Simulation summary

According to r²SCAN, the (1 1 0) surface of intermetallic CeSn<sub>3</sub> (Pm-3m, No. 221) (a half-occupied layer of CeSn termination above 2 Sn) has a work function of 3.48 eV.